Simulation summary

* protonolysis reaction Co(CH₂CHCH₂)(CO)₃ + (CH₃)₃CNH₂ → Co((CH₃)₃CNH)(CO)₃ + CH₃CHCH₂ in the gas phase: transition-state theory with Eckart tunneling on PBE0-D3(BJ)//ωB97X-D3(BJ) (remark: the same calculation in ωB97M-V missed its lab check on rates; needs a change of spin, so may be far slower) log10 of the rate constant in cm³ molecule⁻¹ s⁻¹ (100 °C, triplet path, high-pressure limit) -30.6, log10 of the rate constant in cm³ molecule⁻¹ s⁻¹ (200 °C, triplet path, high-pressure limit) -27.3, log10 of the rate constant in cm³ molecule⁻¹ s⁻¹ (300 °C, triplet path, high-pressure limit) -24.9, log10 of the rate constant in cm³ molecule⁻¹ s⁻¹ (400 °C, triplet path, high-pressure limit) -23.3
* metathesis reaction SnH₂(CH₃)₂ + BH₃ → SnH₃(CH₃) + BH₂CH₃ in the gas phase: transition-state theory with Eckart tunneling on CCSD(T)//ωB97X-D3(BJ) (remark: not checked against measurements; its basis overbinds saddles with such heavy atoms, so the barrier is probably too low) log10 of the rate constant in cm³ molecule⁻¹ s⁻¹ (100 °C, high-pressure limit) -18.3, log10 of the rate constant in cm³ molecule⁻¹ s⁻¹ (200 °C, high-pressure limit) -17.2, log10 of the rate constant in cm³ molecule⁻¹ s⁻¹ (300 °C, high-pressure limit) -16.5, log10 of the rate constant in cm³ molecule⁻¹ s⁻¹ (400 °C, high-pressure limit) -15.9
* metathesis reaction TaH₃(CH₃O)₂ + SiH₄ → TaH₄(CH₃O) + SiH₃OCH₃ in the gas phase: transition-state theory with Eckart tunneling on r2SCAN-D4//ωB97X-D3(BJ) (remark: not checked against measurements; in ωB97M-V at 300 °C it's limited by the products' separation, so only an upper bound) log10 of the rate constant in cm³ molecule⁻¹ s⁻¹ (100 °C, high-pressure limit) -26.0, log10 of the rate constant in cm³ molecule⁻¹ s⁻¹ (200 °C, high-pressure limit) -22.0, log10 of the rate constant in cm³ molecule⁻¹ s⁻¹ (300 °C, high-pressure limit) -19.5, log10 of the rate constant in cm³ molecule⁻¹ s⁻¹ (400 °C, high-pressure limit) -18.1
* the gas-phase ligand exchange RuH2(O)F2 + SiH4 → RuH3(O)F + SiH3F: transition-state theory with Eckart tunneling on CCSD(T)//ωB97X-D3(BJ) (remark: not checked against measurements; a species has a lower, rearranged form; its basis overbinds saddles with such heavy atoms, so the barrier is probably too low) log10 of the rate constant in cm³ molecule⁻¹ s⁻¹ (100 °C, high-pressure limit) -16.2, log10 of the rate constant in cm³ molecule⁻¹ s⁻¹ (200 °C, high-pressure limit) -15.6, log10 of the rate constant in cm³ molecule⁻¹ s⁻¹ (300 °C, high-pressure limit) -15.2, log10 of the rate constant in cm³ molecule⁻¹ s⁻¹ (400 °C, high-pressure limit) -14.8
* gas-phase conversion of Ga(C₂H₅)₂I to Ga(C₂H₅)I₂ via protonolysis by HI with release of C₂H₆: transition-state theory with Eckart tunneling on CCSD(T)//ωB97X-D3(BJ) (remark: the same calculation in ωB97M-V missed its lab check on rates; its basis overbinds saddles with such heavy atoms, so the barrier is probably too low) log10 of the rate constant in cm³ molecule⁻¹ s⁻¹ (100 °C, high-pressure limit) -17.4, log10 of the rate constant in cm³ molecule⁻¹ s⁻¹ (200 °C, high-pressure limit) -16.6, log10 of the rate constant in cm³ molecule⁻¹ s⁻¹ (300 °C, high-pressure limit) -16.1, log10 of the rate constant in cm³ molecule⁻¹ s⁻¹ (400 °C, high-pressure limit) -15.6
* metathesis reaction GeH₃CH₂CH₃ + Zn(C₂H₅)₂ → GeH₂(CH₂CH₃)₂ + ZnH(C₂H₅) in the gas phase: transition-state theory with Eckart tunneling on PW6B95-D3(BJ)//ωB97X-D3(BJ) (remark: not checked against measurements) log10 of the rate constant in cm³ molecule⁻¹ s⁻¹ (100 °C, high-pressure limit) -34.8, log10 of the rate constant in cm³ molecule⁻¹ s⁻¹ (200 °C, high-pressure limit) -30.8, log10 of the rate constant in cm³ molecule⁻¹ s⁻¹ (300 °C, high-pressure limit) -28.2, log10 of the rate constant in cm³ molecule⁻¹ s⁻¹ (400 °C, high-pressure limit) -26.3
* metathesis reaction Mo(CH₃)₃F₃ + Al(CH₃)₃ → Mo(CH₃)₄F₂ + Al(CH₃)₂F in the gas phase: transition-state theory with Eckart tunneling on r2SCAN-D4//ωB97X-D3(BJ) (remark: not checked against measurements; in ωB97M-V at 300 °C it's limited by collisions, so only an upper bound; overstated, as the saddle lies below the reactants) log10 of the rate constant in cm³ molecule⁻¹ s⁻¹ (100 °C, high-pressure limit) -9.5, log10 of the rate constant in cm³ molecule⁻¹ s⁻¹ (200 °C, high-pressure limit) -9.5, log10 of the rate constant in cm³ molecule⁻¹ s⁻¹ (300 °C, high-pressure limit) -9.7, log10 of the rate constant in cm³ molecule⁻¹ s⁻¹ (400 °C, high-pressure limit) -10.3
* the gas-phase protolysis Ni(CH2CHCH2)Cp + CH3C(O)OH → Ni(CH3C(O)O)Cp + CH3CHCH2: transition-state theory with Eckart tunneling on ωB97M-V//ωB97X-D3(BJ) (remark: this method missed its lab check on rates; needs a change of spin, so may be far slower; another path, which needs no crossing of spins, may set the rate) log10 of the rate constant in cm³ molecule⁻¹ s⁻¹ (100 °C, triplet path, high-pressure limit) -17.9, log10 of the rate constant in cm³ molecule⁻¹ s⁻¹ (200 °C, triplet path, high-pressure limit) -17.2, log10 of the rate constant in cm³ molecule⁻¹ s⁻¹ (300 °C, triplet path, high-pressure limit) -16.6, log10 of the rate constant in cm³ molecule⁻¹ s⁻¹ (400 °C, triplet path, high-pressure limit) -16.1
* gas-phase protolysis Ir(EtCp)(CO)2 + HCOOH → Ir(HCOO)(CO)2 + EtCpH, EtCpH: 1-ethylcyclopentadiene: transition-state theory with Eckart tunneling on r2SCAN-D4//ωB97X-D3(BJ) (remark: the same calculation in ωB97M-V missed its lab check on rates; part of the path wasn't followed, so the barrier may be higher) log10 of the rate constant in cm³ molecule⁻¹ s⁻¹ (100 °C, high-pressure limit) -23.7, log10 of the rate constant in cm³ molecule⁻¹ s⁻¹ (200 °C, high-pressure limit) -21.9, log10 of the rate constant in cm³ molecule⁻¹ s⁻¹ (300 °C, high-pressure limit) -20.7, log10 of the rate constant in cm³ molecule⁻¹ s⁻¹ (400 °C, high-pressure limit) -19.9
* the gas-phase oxidative addition RhH(CO)3 + SiHCl3 → RhH2(SiCl3)(CO)3: transition-state theory with Eckart tunneling on ωB97M-V//ωB97X-D3(BJ) (remark: this method missed its lab check on rates; overstated, as the saddle lies below the reactants; may be far slower at low pressure) log10 of the rate constant in cm³ molecule⁻¹ s⁻¹ (100 °C, high-pressure limit) -14.1, log10 of the rate constant in cm³ molecule⁻¹ s⁻¹ (200 °C, high-pressure limit) -14.4, log10 of the rate constant in cm³ molecule⁻¹ s⁻¹ (300 °C, high-pressure limit) -14.6, log10 of the rate constant in cm³ molecule⁻¹ s⁻¹ (400 °C, high-pressure limit) -14.8
* gas-phase conversion of WOF₄ to WO(CH₃CH₂O)F₃ via protonolysis by CH₃CH₂OH with release of HF: transition-state theory with Eckart tunneling on CCSD(T)//ωB97X-D3(BJ) (remark: the same calculation in ωB97M-V missed its lab check on rates; overstated, as the saddle lies below the reactants; its basis overbinds saddles with such heavy atoms, so the barrier is probably too low) log10 of the rate constant in cm³ molecule⁻¹ s⁻¹ (100 °C, high-pressure limit) -13.5, log10 of the rate constant in cm³ molecule⁻¹ s⁻¹ (200 °C, high-pressure limit) -13.7, log10 of the rate constant in cm³ molecule⁻¹ s⁻¹ (300 °C, high-pressure limit) -13.9, log10 of the rate constant in cm³ molecule⁻¹ s⁻¹ (400 °C, high-pressure limit) -13.9
* gas-phase conversion of GeCl₂(OCH₃)₂ to GeCl(OCH₃)₃ via protonolysis by CH₃OH with release of HCl: transition-state theory with Eckart tunneling on r2SCAN-D4//ωB97X-D3(BJ) (remark: the same calculation in ωB97M-V missed its lab check on rates) log10 of the rate constant in cm³ molecule⁻¹ s⁻¹ (100 °C, high-pressure limit) -21.1, log10 of the rate constant in cm³ molecule⁻¹ s⁻¹ (200 °C, high-pressure limit) -19.8, log10 of the rate constant in cm³ molecule⁻¹ s⁻¹ (300 °C, high-pressure limit) -18.9, log10 of the rate constant in cm³ molecule⁻¹ s⁻¹ (400 °C, high-pressure limit) -18.2
* gas-phase oxidative addition Ru(chd)(CO)2 + PH3 → RuH(PH2)(chd)(CO)2, chd: 1,3-cyclohexadiene: transition-state theory with Eckart tunneling on PBE0-D3(BJ)//ωB97X-D3(BJ) (remark: the same calculation in ωB97M-V missed its lab check on rates; overstated, as the saddle lies below the reactants; may be far slower at low pressure; the pair may be trapped as a complex) log10 of the rate constant in cm³ molecule⁻¹ s⁻¹ (100 °C, high-pressure limit) -9.4, log10 of the rate constant in cm³ molecule⁻¹ s⁻¹ (200 °C, high-pressure limit) -9.4, log10 of the rate constant in cm³ molecule⁻¹ s⁻¹ (300 °C, high-pressure limit) -9.6, log10 of the rate constant in cm³ molecule⁻¹ s⁻¹ (400 °C, high-pressure limit) -10.0
* gas-phase reaction Hf(MeCp)2(CH3)2 + HOSiH2OSiH2OH → Hf(OSiH2OSiH2OH)(MeCp)2(CH3) + CH4, path: direct proton transfer from the second OH; second reactant: a molecular model of a pair of neighbouring silanols; surface modeled: silica: transition-state theory with Eckart tunneling on PW6B95-D3(BJ)//ωB97X-D3(BJ) (remark: not checked against measurements) log10 of the rate constant in cm³ molecule⁻¹ s⁻¹ (100 °C, high-pressure limit) -18.4, log10 of the rate constant in cm³ molecule⁻¹ s⁻¹ (200 °C, high-pressure limit) -18.3, log10 of the rate constant in cm³ molecule⁻¹ s⁻¹ (300 °C, high-pressure limit) -18.3, log10 of the rate constant in cm³ molecule⁻¹ s⁻¹ (400 °C, high-pressure limit) -18.2
* gas-phase silylation ScCp2Cl + Si2H6 → Sc(SiH3)Cp2 + SiH3Cl: transition-state theory with Eckart tunneling on ωB97M-V//ωB97X-D3(BJ) (remark: not checked against measurements) log10 of the rate constant in cm³ molecule⁻¹ s⁻¹ (100 °C, high-pressure limit) -30.9, log10 of the rate constant in cm³ molecule⁻¹ s⁻¹ (200 °C, high-pressure limit) -27.8, log10 of the rate constant in cm³ molecule⁻¹ s⁻¹ (300 °C, high-pressure limit) -25.7, log10 of the rate constant in cm³ molecule⁻¹ s⁻¹ (400 °C, high-pressure limit) -24.2
* gas-phase conversion of BBr(NH₂)₂ to B(NH₂)₃ via protonolysis by NH₃ with release of HBr: transition-state theory with Eckart tunneling on PBE0-D3(BJ)//ωB97X-D3(BJ) (remark: the same calculation in ωB97M-V missed its lab check on rates) log10 of the rate constant in cm³ molecule⁻¹ s⁻¹ (100 °C, high-pressure limit) -15.5, log10 of the rate constant in cm³ molecule⁻¹ s⁻¹ (200 °C, high-pressure limit) -15.0, log10 of the rate constant in cm³ molecule⁻¹ s⁻¹ (300 °C, high-pressure limit) -14.7, log10 of the rate constant in cm³ molecule⁻¹ s⁻¹ (400 °C, high-pressure limit) -14.5
* gas-phase conversion of Sn(CH₃)₄ to Sn(CH₃)₃Br via protonolysis by HBr with release of CH₄: transition-state theory with Eckart tunneling on PW6B95-D3(BJ)//ωB97X-D3(BJ) (remark: the same calculation in ωB97M-V missed its lab check on rates) log10 of the rate constant in cm³ molecule⁻¹ s⁻¹ (100 °C, high-pressure limit) -22.9, log10 of the rate constant in cm³ molecule⁻¹ s⁻¹ (200 °C, high-pressure limit) -20.8, log10 of the rate constant in cm³ molecule⁻¹ s⁻¹ (300 °C, high-pressure limit) -19.4, log10 of the rate constant in cm³ molecule⁻¹ s⁻¹ (400 °C, high-pressure limit) -18.4
* gas-phase oxidative addition Rh(acac)(COD) + CH₃CH₂I → Rh(C₂H₅)(acac)(COD)I, acac: acetylacetonate, cod: 1,5-cyclooctadiene: transition-state theory with Eckart tunneling on ωB97M-V//ωB97X-D3(BJ) (remark: this method missed its lab check on rates; may be far slower at low pressure; backside and radical paths weren't searched) log10 of the rate constant in cm³ molecule⁻¹ s⁻¹ (100 °C, high-pressure limit) -35.3, log10 of the rate constant in cm³ molecule⁻¹ s⁻¹ (200 °C, high-pressure limit) -31.1, log10 of the rate constant in cm³ molecule⁻¹ s⁻¹ (300 °C, high-pressure limit) -28.4, log10 of the rate constant in cm³ molecule⁻¹ s⁻¹ (400 °C, high-pressure limit) -26.4
* metathesis reaction SiCl₂(CH₂CH₃)₂ + Zn(C₂H₅)₂ → SiCl(CH₂CH₃)₃ + Zn(C₂H₅)Cl in the gas phase: transition-state theory with Eckart tunneling on PW6B95-D3(BJ)//ωB97X-D3(BJ) (remark: not checked against measurements) log10 of the rate constant in cm³ molecule⁻¹ s⁻¹ (100 °C, high-pressure limit) -31.0, log10 of the rate constant in cm³ molecule⁻¹ s⁻¹ (200 °C, high-pressure limit) -27.9, log10 of the rate constant in cm³ molecule⁻¹ s⁻¹ (300 °C, high-pressure limit) -25.8, log10 of the rate constant in cm³ molecule⁻¹ s⁻¹ (400 °C, high-pressure limit) -24.3
* the gas-phase protolysis SiH2Cl2 + PH3 → PH2SiHCl2 + H2: transition-state theory with Eckart tunneling on ωB97M-V//ωB97X-D3(BJ) (remark: this method missed its lab check on rates) log10 of the rate constant in cm³ molecule⁻¹ s⁻¹ (100 °C, high-pressure limit) -45.5, log10 of the rate constant in cm³ molecule⁻¹ s⁻¹ (200 °C, high-pressure limit) -39.0, log10 of the rate constant in cm³ molecule⁻¹ s⁻¹ (300 °C, high-pressure limit) -34.6, log10 of the rate constant in cm³ molecule⁻¹ s⁻¹ (400 °C, high-pressure limit) -31.4
* gas-phase conversion of AlH(C₂H₅)₂ to AlH₂(C₂H₅) via protonolysis by H₂ with release of C₂H₆: transition-state theory with Eckart tunneling on r2SCAN-D4//ωB97X-D3(BJ) (remark: the same calculation in ωB97M-V missed its lab check on rates) log10 of the rate constant in cm³ molecule⁻¹ s⁻¹ (100 °C, high-pressure limit) -23.7, log10 of the rate constant in cm³ molecule⁻¹ s⁻¹ (200 °C, high-pressure limit) -21.4, log10 of the rate constant in cm³ molecule⁻¹ s⁻¹ (300 °C, high-pressure limit) -19.8, log10 of the rate constant in cm³ molecule⁻¹ s⁻¹ (400 °C, high-pressure limit) -18.7
* gas-phase conversion of AlH(CH₃)(OH) to AlH(OH)₂ via protonolysis by H₂O with release of CH₄: transition-state theory with Eckart tunneling on PW6B95-D3(BJ)//ωB97X-D3(BJ) (remark: the same calculation in ωB97M-V missed its lab check on rates; overstated, as the saddle lies below the reactants) log10 of the rate constant in cm³ molecule⁻¹ s⁻¹ (100 °C, high-pressure limit) -13.1, log10 of the rate constant in cm³ molecule⁻¹ s⁻¹ (200 °C, high-pressure limit) -13.1, log10 of the rate constant in cm³ molecule⁻¹ s⁻¹ (300 °C, high-pressure limit) -13.1, log10 of the rate constant in cm³ molecule⁻¹ s⁻¹ (400 °C, high-pressure limit) -13.0
* gas-phase conversion of ReF₆ to Re(CH₃O)F₅ via protonolysis by CH₃OH with release of HF: transition-state theory with Eckart tunneling on PW6B95-D3(BJ)//ωB97X-D3(BJ) (remark: the same calculation in ωB97M-V missed its lab check on rates; strong spin-orbit coupling is left out) log10 of the rate constant in cm³ molecule⁻¹ s⁻¹ (100 °C, high-pressure limit) -19.7, log10 of the rate constant in cm³ molecule⁻¹ s⁻¹ (200 °C, high-pressure limit) -18.6, log10 of the rate constant in cm³ molecule⁻¹ s⁻¹ (300 °C, high-pressure limit) -17.8, log10 of the rate constant in cm³ molecule⁻¹ s⁻¹ (400 °C, high-pressure limit) -17.2
* gas-phase abstraction Ir(EtCp)(CO)2 + Cl → Ir(cyclo[C(CH2CH2)CHCHCHCH])(CO)2 + HCl: transition-state theory with Eckart tunneling on PBE0-D3(BJ)//ωB97X-D3(BJ) (remark: not checked against measurements; the pair may be trapped as a complex) log10 of the rate constant in cm³ molecule⁻¹ s⁻¹ (100 °C, high-pressure limit) -9.4, log10 of the rate constant in cm³ molecule⁻¹ s⁻¹ (200 °C, high-pressure limit) -9.4, log10 of the rate constant in cm³ molecule⁻¹ s⁻¹ (300 °C, high-pressure limit) -9.6, log10 of the rate constant in cm³ molecule⁻¹ s⁻¹ (400 °C, high-pressure limit) -9.8